Calculated properties

Mg1 O1, N-H pair (N_O–H_i), charge -1, spin 1/2, about Cs symmetry, nucleus: Mg with 1 H at 1.88 Å and 6 O at 2.08 to 2.19 Å, 1.88 Å from the atom with the most spin, mean of 2 alike by DD-PBE0 on HSE06 geometries (remark: this charge is never the stable one; the isotropic part lacks core polarization) → ²⁵Mg Fermi contact term a_iso 2.85 MHz, b(²⁵Mg) = (A∥ − a)/2 -0.68 MHz